DFT results

Task: estimate the HSE06 result for Zr on La's site in hexagonal La2O3 (P-3m1) (charge 0, spin 1/2, about Cs symmetry, nucleus: La with 7 O at 2.32 to 2.79 Å, 3.72 Å from the atom with the most spin) (remark: hardly checked against measurements for such a metal; this charge is never the stable one; the isotropic part lacks core polarization).
Answer: principal ¹³⁹La hyperfine value (smallest in size) 46.1 MHz, principal ¹³⁹La hyperfine value (middle in size) 48.4 MHz and principal ¹³⁹La hyperfine value (largest in size) 49.3 MHz